Simulation summary

## Ta3W2NiSi3 (Amm2, no. 38)
DFT (PBE) results
volume: 15 Å³/atom